First-principles data

Compound; Case; Functional; Remark; Electron binding energy of occupied level 7, numbered downward from the highest with degenerate levels taken together [eV]; Electron binding energy of occupied level 8, numbered downward from the highest with degenerate levels taken together [eV]; Electron binding energy of occupied level 9, numbered downward from the highest with degenerate levels taken together [eV]
gaseous ZrF; name: zirconium monofluoride; G0W0@ωB97X-D3(BJ)//ωB97X-D3(BJ); "not checked against measurements; a ground state's spin is unsure"; 37.9; 39.1; 40.0